{"formula": "LiGeTe2", "sg": "P-1", "xc": "r2SCAN+rVV10", "computed band gap [eV]": 0.58}
{"formula": "Sc2(CN2)3", "sg": "R-3c", "xc": "HSE06", "computed band gap [eV]": 4.65}
{"formula": "Mg8Hg7SiO16", "sg": "C2/m", "xc": "B3LYP", "computed band gap [eV]": 1.48}
{"formula": "TlTaBr3Cl3", "sg": "R3m", "xc": "HSE06", "computed band gap [eV]": 2.83}
{"formula": "CsTeSe3", "sg": "P2_1/c", "xc": "HSE06", "computed band gap [eV]": 1.41}
{"formula": "BaGdO3", "sg": "R-3c", "xc": "r2SCAN+rVV10", "computed band gap [eV]": 0.00}
{"formula": "Fe3Al3Si2", "sg": "P-1", "xc": "r²SCAN", "computed band gap [eV]": 0.00}
{"formula": "Ge2Sb2S5", "sg": "P-3m1", "xc": "G0W0 with spin-orbit coupling", "computed band gap [eV]": 0.76}
{"formula": "Ca2Hf3O8", "sg": "C2/m", "xc": "r²SCAN", "computed band gap [eV]": 4.73}
{"formula": "Fe19Si12O48", "sg": "P-1", "xc": "r2SCAN+U", "computed band gap [eV]": 0.97}
{"formula": "zinc-blende AlAs", "sg": "F-43m", "xc": "HSE06", "computed band gap [eV]": 2.09, "measured": "band gap 2.15 eV (zincblende, 298 K)"}
{"formula": "Cu16Cd7MnSi8S32", "sg": "Cm", "xc": "HSE06", "computed band gap [eV]": 2.40}